First-principles data

Compound & Space group & Case & Method & Remark & Energy ΔE above the bulk crystal at T = 0 K with diamond-phase Si as the reservoir for atoms in excess of stoichiometry [eV/atom] & E$_{excess}$/A$_{nominal}$ at 0 K (surplus atoms vs. diamond Si) [J/m^2] \\
\hline
trimolybdenum silicide & Pm$\bar{3}$n & freestanding 0.18 nm (100) film, 1 atomic layer, both faces Mo/Si-terminated & PBEsol on rescaled r2SCAN geometries & not checked against measurements; partly reconstructed from the ideal cut & 2.824 & 2.87 \\